Computed values

TlMnAlF6 [P312], neutral Tl interstitial, 27-atom cell, from the pure elements by PBEsol -> formation energy 2.13 eV
AsIn₃NP [Cm, #8], S_P (site 1 of 2), 1 in 6 by r2SCAN -> lattice constant a 13.21 Å, lattice constant b 4.023 Å, lattice constant c 11.29 Å, mean distance from the doped site to its 4 nearest neighbours 2.609 Å, change in volume per atom 0.704 %
BiP₃Rh₄S₄ [R3, #146] by r2SCAN -> hole mass (harmonic mean over directions) 0.558 m_e, median energy of the optical transitions 3.149 eV, energy of mixing from RhBiS and RhPS in the P213 structure 92.82 meV/atom
Ag₄Au₄Cu₂Mn [Cm, #8] by vdW-DF2 -> net magnetic moment 0.36 μB/atom
As₂SiTi₃Zr₃ [P6̄2m, #189], (101̄0) surface, 6.0 Å film by MACE-MPA-0 (machine-learned potential) -> surface energy 1.61 J/m2
Pt3In [P63/mmc], (0001) surface, 4.6 Å film by r2SCAN+rVV10 -> density of states within about 0.2 eV of the Fermi level 0.988 states/eV per atom
O₄TaTi [P2/c, #13] by HSE06 (remark: doubtful) -> calculated band gap 1.59 eV
Al₄Cu [R3̄m, #166], (101̄1) surface, 9.7 Å film by PBEsol -> calculated band gap 0.00 eV
CrWMn2Rh12 [I4/mmm] by PET-OMat-S (machine-learned potential) -> volume 13.9 Å³/atom
Co₂Se₃ (cobalt(III) selenide), (0001)-oriented slab, about 10 Å thick, with Fe for the outermost Co by PBEsol (remark: doubtful: a label or description may not fit the structure that was computed) -> largest spin moment on one atom 1.166 μB
ordered CdS₀.₅Te₀.₅ [Pm, #6], Ag_Cd (site 4 of 6), 1 in 12 by r2SCAN -> lattice constant a 7.537 Å, lattice constant b 4.348 Å, lattice constant c 10.89 Å, mean distance from the doped site to its 4 nearest neighbours 2.698 Å, change in volume per atom -1.304 %
MgO (magnesium oxide) [Fm3̄m, #225], Au_Mg, 1 in 16 by LAK -> net spin moment of the cell 1 μB, largest spin moment on one atom 0.542 μB
KTaO₃ (potassium tantalate) [C2/c, #15], (001) surface, 10.5 Å film by vdW-DF (remark: doubtful: it includes the strain energy of another functional's geometry) -> surface energy 0.57 J/m2
L12 Pt₃Zr [Pm3̄m, #221], (111) surface, 9.2 Å film by r2SCAN -> mean distance to the nearest neighbour 2.752 Å, distance between the film's outermost nuclei 6.937 Å, shortest distance between two atoms 2.711 Å
BaLaZnNbO6 [P1], neutral O vacancy (site 5 of 6), 40-atom cell by PBEsol (remark: doubtful) -> calculated widest gap near the Fermi level 1.590 eV
YVO₄ (yttrium orthovanadate) [Cmcm, #63], Hf_Y, 1 in 6 by r2SCAN -> net spin moment of the cell 0.996 μB, largest spin moment on one atom 0.210 μB